First-principles data

[DFT (PBEsol)] RuAl (Pm-3m), step along [1-11] on the (110) surface, unreconstructed, one layer high, from the vicinal (4 3 -1) surface with terraces 8.5 Å wide, mean over the Ru atoms with 10 neighbours within 3.09 Å: outward relaxation perpendicular to the vicinal surface relative to the bulk-terminated position = -0.04 Å, average change from bulk in the lengths of bonds to neighboring atoms = -0.6 %, occupied d-band center relative to the Fermi level = -1.89 eV
[DFT (PBEsol)] molybdenum (Im3̄m), [011̄] step (for a miscut toward (111)) on the (211) surface, unreconstructed, one layer high, from the vicinal (855) surface with terraces 11.7 Å wide, for the Mo atom with 7 neighbours within 3.25 Å: outward relaxation perpendicular to the vicinal surface relative to the bulk-terminated position = -0.27 Å, average change from bulk in the lengths of bonds to neighboring atoms = -4.6 %, occupied d-band center relative to the Fermi level = -2.11 eV
[DFT (PBEsol)] ruthenium (P6₃/mmc), [12̄10] step (for a miscut toward (101̄0)) on the (101̄1) surface, unreconstructed, terrace ending in a close pair of planes, one layer high, from the vicinal (30-32) surface with terraces 13.4 Å wide, second lowest-energy edge termination in PBEsol, whose least coordinated atom is Ru with 6 neighbours, for the Ru atom with 10 neighbours within 3.15 Å: outward relaxation perpendicular to the vicinal surface relative to the bulk-terminated position = 0.02 Å, average change from bulk in the lengths of bonds to neighboring atoms = -0.5 %, occupied d-band center relative to the Fermi level = -2.97 eV
[DFT (PBEsol)] nickel monoaluminide (Pm3̄m), surface step running in the [011] direction on the (100) facet with aluminum termination, unreconstructed, one layer high, from the vicinal (3 -1 1) surface with terraces 6.1 Å wide, lowest-energy edge termination in PBEsol at midway chemical potentials, whose least coordinated atom is Al with 7 neighbours, with 1 fewer Al atom per period than the crystal and its terraces would have, for the Ni atom with 12 neighbours within 2.98 Å: outward relaxation perpendicular to the vicinal surface relative to the bulk-terminated position = 0.06 Å, average change from bulk in the lengths of bonds to neighboring atoms = -0.4 %, occupied d-band center relative to the Fermi level = -2.28 eV
[DFT (PBEsol)] copper (Fm3̄m), step running along the [011] direction on the (100) facet, unreconstructed, one layer high, from the vicinal (11 -1 1) surface with terraces 13.9 Å wide, for the Cu atom with 10 neighbours within 3.03 Å: outward relaxation perpendicular to the vicinal surface relative to the bulk-terminated position = 0.06 Å, average change from bulk in the lengths of bonds to neighboring atoms = 0.0 %, occupied d-band center relative to the Fermi level = -2.66 eV
[DFT (PBEsol)] cobalt disilicide, B step edge (close-packed, triangular microfacet) on the (111) face, fluorite structure, unreconstructed, terrace ending in a whole Si-Co-Si layer, one layer high, from the vicinal (553) surface with terraces 14.1 Å wide, second lowest-energy edge termination in PBEsol at midway chemical potentials, whose least coordinated atom is Si with 4 neighbours, with 1 more Si atom per period than the crystal and its terraces would have, mean over the Si atoms with 7 neighbours within 2.76 Å: outward relaxation perpendicular to the vicinal surface relative to the bulk-terminated position = -0.02 Å, average change from bulk in the lengths of bonds to neighboring atoms = -0.8 %
[DFT (PBEsol)] nickel disilicide, [112̄]-oriented open step edge on the (111) face, fluorite structure, unreconstructed, terrace ending in a whole Si-Ni-Si layer, one layer high, from the vicinal (132) surface with terraces 7.6 Å wide, second lowest-energy edge termination in PBEsol at midway chemical potentials, whose least coordinated atom is Si with 5 neighbours, with 1 more Si atom per period than the crystal and its terraces would have, mean over the Si atoms with 8 neighbours within 2.80 Å: outward relaxation perpendicular to the vicinal surface relative to the bulk-terminated position = 0.15 Å, average change from bulk in the lengths of bonds to neighboring atoms = 0.6 %